Compound  Space group  Case  Method  Remark  Result
AlGeO3  P-31m  -  MS-PBEl  -  CBM effective mass 0.41 mₑ
BaMgPdZn  R3m, #160  Pd_i (q = 0) center, simulation box of 32 atoms  r2SCAN+SOC  -  DOS near EF (about ±0.4 eV) 0.508 states/eV per atom
Sr2Bi3  Pnna, #52  -  GGA-PBEsol  -  heat of formation -0.74 eV per atom
NaAuPbTe2  P-1, #2  Bi_Pb center, 1/6 substitution  r²SCAN  -  a-axis lattice constant 4.966 Å; unit-cell edge length b 7.905 Å; cell parameter along the c axis 8.384 Å; mean distance between the dopant and its 6 nearest neighbours 3.250 Å; relative change in volume per atom -0.367 %
NpAsTe  P4/nmm  -  GGA-PBEsol  -  DOS near EF (about ±0.4 eV) 2.227 states/eV per atom; degree of spin polarisation around EF 90.25 %; maximum atom-resolved spin moment 3.402 μ_B
RhGaO4  I41md  (100) surface, 9.5 Å film  HISS  doubtful: it includes the strain energy of another functional's geometry  specific surface energy 1.36 J/m²
SnSSe  -  V_Sn (q = 0) center (next to 4 S and 2 Se) in a sheet, simulation box of 24 atoms  HSE06  -  E_vac − E_CBM 4.99 eV
PtPdSeS3  Cm  -  rev-vdW-DF2  -  PtPdS4–PtPdSe4 mixing energy (C2/m endmembers as reference) 6.415 meV per atom
In2Ga4PAs5  Cm, #8  V_In (q = 0) center (next to 2 As and 2 P), 36-atom cell, μi = μi(pure element)  r²SCAN  -  E_form 4.05 eV
HfZrAg2  -  (110) film, about 7 Å thick, with Ti for the outermost Zr  HISS  -  DOS near EF (about ±0.2 eV) 0.437 states/eV per atom; degree of spin polarisation around EF 9.76 %; maximum atom-resolved spin moment 1.578 μ_B
Sn2Ge3Si7  Cm, #8  -  optB88-vdW  -  calculated maximum bandgap in the neighbourhood of the Fermi energy 0.305 eV; calculated energy gap between occupied and unoccupied states 0.305 eV
LiCdPSe4  I-4  (100) surface, 15.4 Å film  LDA  -  ionization energy 5.92 eV